First-principles data

Formula	Case	Functional	Remark	Quadrupole coupling C_Q of ⁷¹Ga [MHz]
amorphous InGaZnO4 (cooled at 3 K/ps)	Ga atom (bonded to 4 O; 3.44 Å from the defect) at interstitial H (charge -1; as a hydroxyl; nearest metals In at 2.3 Å, Ga at 2.5 Å, In at 2.5 Å, Ga at 2.8 Å and Zn at 3.0 Å)	LAK on r²SCAN geometries	such values missed their lab check; a learned potential made the glass; metals trap two of the electrons, and in HSE06 such forms are almost never as stable as charge +1	20.4